Computed values

CrRu2Zn (P4/mmm), (110) surface, 6.1 Å film by HSE -> electronic density of states near the Fermi level (within about 0.2 eV) 0.789 states/eV per atom